At the DFT (LDA) level, Ta2NbC3 (P-3m1) shows a near-Fermi-level density of states (DOS, window half-width ≈ 0.2 eV) of 0.315 states/eV per atom.
At the HSE06@PBE level, BiSb3Se3Te3 (Cm) shows a calculated smallest direct gap of 0.310 eV.
At the PBE+D3(BJ) level, HfZrS4 (C2/m) shows a formation energy of -1.68 eV atom⁻¹.
At the DFT-PBEsol level, TiO2 (P3221) shows a density of 2.244 g/cm^3, an average nearest-neighbour interatomic distance of 1.808 angstrom, an a-axis lattice constant of 5.713 angstrom, a cell parameter along the c axis of 6.274 angstrom and a mean nearest-neighbour (NN) distance of titanium for a coordination number of 4 of 1.808 angstrom. Experiment gives TiO2 (tetragonal) a density of 4.25 g/cm³ (theoretical (fully dense)).
According to DFT-PBE, a F dopant on an O site (FO) in stishovite (silicon dioxide) (site fraction 1/16) (remark: doubtful: it includes the strain energy of another functional's geometry) has a substitution energy E_sub of 4.07 eV.
At the MACE-MPA-0 (machine-learned potential) level, a (10-10) slab of thallium monoselenide (P63/mmc) (4.5 Å slab) shows an E_surf of 0.10 J m⁻².
At the DFT-r2SCAN level, a neutral interstitial O atom (O_i) in CoNiSi4 (Fddd) (supercell size: 24 atoms, reference: pure elements) (remark: doubtful: it includes the strain energy of another functional's geometry) shows an energy of formation of -0.95 eV.
At the DFT-r2SCAN level, the (10-11) surface of Ta2VN3 (P-62m) (7.2 Å film) (remark: doubtful: it includes the strain energy of another functional's geometry) shows an E_surf of 2.52 J m⁻².